Calculated properties

Compound	Space group	System	Functional	Remark	Result
InZr₆C	R-3	(11-20) surface plane, 8.5 Å film	r2SCAN+SOC	-	work function 3.45 eV
AgPd₈Fe₂	C2/m	(100) surface plane, 19.8 Å film	HSE12	doubtful: it includes the strain energy of another functional's geometry	surface energy 1.65 J/m²
Zn₂Mg₂SrGe₂	R-3m	Au_Zn center, 1 in 8	hybrid DFT (HSE06)	doubtful	density of states within about 0.4 eV of the Fermi level 0.174 states/eV per atom
Al₄Ni₂Mn	R-3m	Cu_Ni center, 1 in 8	DFT (r2SCAN)	doubtful: it includes the strain energy of another functional's geometry	substitution energy 1.12 eV
ordered Ga₀.₈₇₅Al₀.₁₂₅Te₀.₃₇₅Se₀.₆₂₅	P3m1	-	rVV10	-	energy of formation -0.47 eV per atom
ZnLaAsN	R3m	(11-20) surface plane, 7.9 Å film	r2SCAN+SOC	-	work function 3.99 eV
NiIn5	I4/mcm	Pb substituting for In (10-fold site), 1 in 20	DFT (r2SCAN)	-	lattice constant a 7.041 Å; lattice constant c 10.90 Å; mean distance from the doped site to its 10 nearest neighbours 3.085 Å; change in volume per atom 1.603 %
MnRh2Sb	I4/mmm	(100) surface, 8.2 Å film	DFT (r2SCAN)	-	mean distance to the nearest neighbour 2.652 Å; distance between the film's outermost nuclei 6.564 Å; shortest distance between two atoms 2.566 Å